formula & space group & system & theory & remark & E$_{vac}$ − E$_{VBM}$ [eV] \\
\hline
Ta$_2$BaO$_6$ & P$\bar{3}$1m, no. 162 & (10$\bar{1}$1) slab, 10.7 Å thick layer & AM05 & - & 6.6 \\
AsP & C2/m, no. 12 & atomically thin sheet, 3-layer & DFT-PBEsol & - & 4.8 \\
orthorhombic RbAu2AsS4 & I222 & (010) surface, 11.8 Å film & hybrid DFT (HSE06) & - & 6.3 \\
Cs$_2$Te$_3$ & Immm, no. 71 & (100) slab, 4.4 Å thick layer & DFT (LDA) & - & 3.5 \\
TaCa$_3$N$_3$ & Cmcm, no. 63 & (001) slab, 12.7 Å thick layer & HISS & - & 3.4 \\
KTlAu2Te2 & P-3m1 & (11-20) surface, 7.0 Å film & DFT-PBEsol & - & 4.4 \\
Y$_2$GeAs & Cmcm, no. 63 & (001) slab, 4.0 Å thick layer & DFT-PBEsol & - & 2.8 \\
AlNiS$_2$ & I$\bar{4}$2d, no. 122 & (110) slab, 5.5 Å thick layer & mBEEF & - & 5.3 \\
CdO & P6$_3$/mmc, no. 194 & (10$\bar{1}$1) slab, 8.2 Å thick layer & hybrid DFT (HSE06) & - & 6.7 \\
Ra$_2$TeF$_2$ & I4/mmm, no. 139 & (100) slab, 4.4 Å thick layer & DFT-PBEsol & - & 3.4 \\
VSe$_2$ & P$\bar{6}$m2, no. 187 & atomically thin sheet, 1-layer & HSE06+D3 & - & 6.1 \\
Ti$_2$Hf$_3$S$_2$Se$_8$ & C2/m, no. 12 & atomically thin sheet, 2-layer & HSE06+D3(BJ) & doubtful: this k-mesh is coarse for a metal & 5.9 \\